rev-vdW-DF2//r2SCAN+rVV10 run on initially bare amorphous Al2O3 surface after substitution of 2 Cl for each of 0.9 O atoms per nm², cell area 1.11 nm² (remark: a rebuilt layer, which a real surface needn't reach; one patch of a glass that a learned potential made) finished: vacuum potential energy step change from the unmodified surface, relative to the deep-slab potential = 0.62 eV
r2SCAN+rVV10 run on reconstruction of the F-bearing fluorinated (-111) facet of m-HfO2, with 1.5 O removed per nm² and 2 F put in place of each, cell area 1.31 nm² (remark: a rebuilt layer, which a real surface needn't reach) finished: vacuum potential energy step change from the unmodified surface, relative to the deep-slab potential = 0.23 eV
HSE06//r2SCAN+rVV10 run on restructured a-SiO2 with OH groups after adsorption of 4.1 HF molecules per nm², cell area 1.45 nm² (remark: a rebuilt layer, which a real surface needn't reach; one patch of a glass that a learned potential made) finished: vacuum potential energy step change from the unmodified surface, relative to the deep-slab potential = 0.27 eV
HSE06//r2SCAN+rVV10 run on Br-substituted hydroxylated β-Ga2O3(010) (2.9 OH/nm² replaced, out of 5.8 terminal and 5.8 bridging OH/nm²), cell area 1.37 nm² finished: vacuum potential energy step change from the unmodified surface, relative to the deep-slab potential = 0.92 eV
HSE06//r2SCAN+rVV10 run on HBr/Si(100) at a coverage of 6.8 HBr per nm², starting from the clean p(2×2) buckled-dimer surface, cell area 1.18 nm² (remark: a rebuilt layer, which a real surface needn't reach; r2SCAN+rVV10 missed its lab check on level shifts) finished: vacuum potential energy step change from the unmodified surface, relative to the deep-slab potential = 0.45 eV
HSE06//r2SCAN+rVV10 run on previously adsorbate-free (110) face of rutile-structure TiO2 loaded with 1.7 HF per square nanometer, cell area 1.15 nm² (remark: a rebuilt layer, which a real surface needn't reach; sensitive to the slab's thickness) finished: vacuum potential energy step change from the unmodified surface, relative to the deep-slab potential = 0.03 eV
HSE06//r2SCAN+rVV10 run on rearranged form of amorphous Si3N4 with F and NH, after replacing 1.7 N per nm² by 3 F each, cell area 1.16 nm² (remark: a rebuilt layer, which a real surface needn't reach; one patch of a glass that a learned potential made) finished: vacuum potential energy step change from the unmodified surface, relative to the deep-slab potential = 0.03 eV
r2SCAN+rVV10 run on m-ZrO2(-111), clean before modification, with 5.3 O nm⁻² converted to 2 F each, cell area 1.33 nm² finished: vacuum potential energy step change from the unmodified surface, relative to the deep-slab potential = 1.85 eV